compound; system; functional; remark; result
InGaZnO4 (amorphous, low density, 4.75 g/cm³); Ga atom (bonded to 4 O at 1.82 to 1.89 Å) (the lower in coupling of 2 such), defect-free, quenched sample 5; r2SCAN meta-GGA; "such values missed their lab check; a learned potential made the glass"; "quadrupole coupling C_Q of ⁷¹Ga 14.4 MHz; field-gradient asymmetry η 0.33"
a-Ga2O3; Ga atom (bonded to 4 O at 1.82 to 1.90 Å), defect-free, quenched sample 2; r2SCAN meta-GGA; "such values missed their lab check; a learned potential made the glass; the sign means little, as η is near 1"; "quadrupole coupling C_Q of ⁷¹Ga -8.7 MHz; field-gradient asymmetry η 0.91"
amorphous In-Ga oxide (In:Ga = 1:2); "Ga atom (bonded to 5 O; 3.96 Å from the defect) at an O vacancy holding two H (charge +2; as one H on metal and a hydroxyl; the missing O was bonded to 4 Ga; nearest metals Ga at 1.8 Å, Ga at 2.0 Å, Ga at 2.2 Å, Ga at 2.2 Å and Ga at 3.3 Å)"; LAK on r2SCAN geometries; "such values missed their lab check; a learned potential made the glass; the sign means little, as η is near 1"; quadrupole coupling C_Q of ⁷¹Ga 23.3 MHz
amorphous In-Ga-Zn-O (In:Ga:Zn = 2:2:1); Ga atom (bonded to 4 O at 1.82 to 1.88 Å) (the higher in coupling of 2 such), defect-free, quenched sample 8; r2SCAN with semicore states; "such values missed their lab check; a learned potential made the glass"; quadrupole coupling C_Q of ⁷¹Ga 20.0 MHz
amorphous In-Ga oxide (In:Ga = 1:1); "Ga atom (neighbours O at 1.82, 1.89, 1.98 and 2.05 Å; H at 1.66 Å; nearest metal Ga at 2.98 Å; 1.66 Å from the defect) at an O vacancy holding one H (charge +1; as H on metal; the missing O was bonded to 3 In and 1 Ga; nearest metals Ga at 1.9 Å, In at 2.2 Å, In at 2.5 Å, In at 2.8 Å and In at 3.2 Å)"; HSE06 on r2SCAN geometries; "such values missed their lab check; a learned potential made the glass"; "quadrupole coupling C_Q of ⁷¹Ga -15.6 MHz; field-gradient asymmetry η 0.48"
amorphous In-Ga-Zn-O (In:Ga:Zn = 1:1:4); "Ga atom (bonded to 4 O; 2.67 Å from the defect) at interstitial H (charge +1; as a hydroxyl; nearest metals Zn at 2.5 Å, In at 2.6 Å, Ga at 2.7 Å, In at 2.8 Å and Zn at 2.9 Å)"; r2SCAN meta-GGA; "such values missed their lab check; a learned potential made the glass"; "quadrupole coupling C_Q of ⁷¹Ga -19.4 MHz; field-gradient asymmetry η 0.76"
amorphous In-Ga-Zn oxide (In:Ga:Zn = 2:3:1); "Ga atom (bonded to 4 O; 3.04 Å from the defect) at interstitial H (charge -1; as H on metal; nearest metals Ga at 1.8 Å, In at 2.0 Å, Ga at 2.8 Å, Ga at 3.0 Å and Ga at 3.2 Å)"; r2SCAN meta-GGA; "such values missed their lab check; a learned potential made the glass; usually not the lowest form at this charge"; "quadrupole coupling C_Q of ⁷¹Ga -13.7 MHz; field-gradient asymmetry η 0.38"
amorphous In-Ga-Zn-O (In:Ga:Zn = 1:3:2); "Ga atom (bonded to 4 O; 3.20 Å from the defect) at an O vacancy holding one H (charge -1; as H on metal; the missing O was bonded to 1 Ga and 3 Zn; nearest metals Ga at 1.6 Å, Zn at 1.6 Å, Ga at 2.0 Å, Ga at 3.2 Å and Ga at 3.3 Å)"; LAK on r2SCAN geometries; "such values missed their lab check; a learned potential made the glass; it may ionize in a larger cell; metals trap two of the electrons, and in HSE06 such forms are almost never as stable as charge +1"; quadrupole coupling C_Q of ⁷¹Ga 13.0 MHz
amorphous In-Ga-Zn-O (In:Ga:Zn = 1:2:1); Ga atom (bonded to 5 O at 1.84 to 2.32 Å), defect-free, quenched sample 3; LAK on r2SCAN geometries; "such values missed their lab check; a learned potential made the glass"; quadrupole coupling C_Q of ⁷¹Ga -15.7 MHz
a-Ga-Zn-O (cation ratio Ga:Zn = 5:1); "Ga atom (bonded to 5 O; 2.40 Å from the defect) at interstitial H (charge -1; as a hydroxyl; nearest metals Zn at 2.4 Å, Ga at 2.4 Å, Ga at 2.9 Å, Ga at 3.1 Å and Ga at 3.6 Å)"; r2SCAN meta-GGA; "such values missed their lab check; a learned potential made the glass; metals trap two of the electrons, and in HSE06 such forms are almost never as stable as charge +1; includes a lasting rearrangement of the glass"; "quadrupole coupling C_Q of ⁷¹Ga -10.1 MHz; field-gradient asymmetry η 0.57"